First-principles data

Heusler GaMnCo$_{2}$ (110) surface, film 6.0 angstroms in thickness by GGA-PBEsol → surface energy 2.45 J/m²
Bi3Se4 [R-3m], Sn substituting for Bi (site 2 of 2), 1 in 12 by HSE06+D3(BJ) → density of states within about 0.4 eV of the Fermi level 0.285 states/eV per atom
MgBiO3 [R-3], neutral Li interstitial, 70-atom cell, from the pure elements by vdW-DF-cx (remark: doubtful: it includes the strain energy of another functional's geometry) → defect formation energy -2.06 eV
NbRuO$_{4}$ (100) surface [P$\bar{4}$2$_{1}$m, No. 113], film 9.6 angstroms in thickness by SCAN+rVV10 (remark: doubtful: the gap is so narrow that the bands may be crossed or inverted) → calculated smallest direct gap 0.079 eV
ferropseudobrookite (Ti$_{2}$FeO$_{5}$), (001) face, film 15.0 angstroms in thickness by r2SCAN+rVV10 → net moment 0.50 μB per atom
Li2H6PtO6 [P-3], Cd substituting for Li, 1 in 6 by r2SCAN+D3(BJ) → lattice constant a 5.459 Å, lattice constant c 4.414 Å, mean distance from the doped site to its 6 nearest neighbours 2.262 Å, change in volume per atom 6.400 %
Nb (001) surface [Cccm, No. 66], film 4.8 angstroms in thickness by HSE12s+SOC → work function 4.48 eV [expt.: Nb (bcc, Im-3m): work function = 4.02 eV (single crystal, (001) face)]
Zn$_{6}$AgTi [P4/mmm, No. 123], point defect Au$_\text{Zn}$ (next to 2 Ag, 2 Ti and 8 Zn), substituted fraction x = 1/24 by r²SCAN → density of states within about 0.4 eV of the Fermi level 0.348 states/eV per atom
AlGa$_{2}$Ca (001) surface [Pnma, No. 62], film 11.2 angstroms in thickness by HISS → density of states within about 0.2 eV of the Fermi level 0.231 states/eV per atom
lacunar spinel GaTi$_{4}$S$_{8}$ (001) surface, film 9.8 angstroms in thickness by DFT-LDA → calculated band gap 0.00 eV
CsICl$_{6}$ [R$\bar{3}$m, No. 166], point defect Se$_\text{Cl}$, substituted fraction x = 1/24 by r²SCAN → net spin moment of the cell 1 μB, largest spin moment on one atom 0.390 μB
TiSrO$_{3}$ (11$\bar{2}$0) surface [R$\bar{3}$, No. 148], film 10.7 angstroms in thickness by HISS → calculated band gap 6.01 eV [expt.: bulk TiSrO3 (cubic perovskite, Pm-3m): band gap = 3.3 eV (indirect, approximate)]
Al$_{2}$AuZr$_{2}$ [P4/mbm, No. 127] by r²SCAN → lattice constant a 6.593 Å, lattice constant c 4.323 Å
Cu$_{4}$Ca$_{2}$Si$_{3}$P [P4mm, No. 99], neutral point defect V$_\text{Cu}$ (next to 2 P and 2 Si), supercell of 30 atoms by GGA-PBEsol → density of states within about 0.4 eV of the Fermi level 0.285 states/eV per atom
scheelite-type VLuO$_{4}$ [I4$_{1}$/a, No. 88], point defect Dy$_\text{Lu}$, substituted fraction x = 1/4 by HSE → net spin moment of the cell 5 μB, largest spin moment on one atom 4.914 μB
ordered YAgSe$_{0.75}$S$_{0.25}$Te [Pm, No. 6] by B3LYP → calculated band gap 2.76 eV